Computed values

* copper germanate (space group C2/m): r2SCAN+U+rVV10 nearest neighbours (Ge–O) 1.76 Å, nearest neighbours (Cu–O) 1.95 Å
* C₁₆H₁₅N₃O₅ (space group P1̄): r2SCAN+rVV10 nearest neighbours (H–N) 1.02 Å, nearest neighbours (C–H) 1.08 Å, nearest neighbours (C–N) 1.17 Å, nearest neighbours (C–O) 1.22 Å, nearest neighbours (O–N) 1.23 Å, nearest neighbours (C–C) 1.35 Å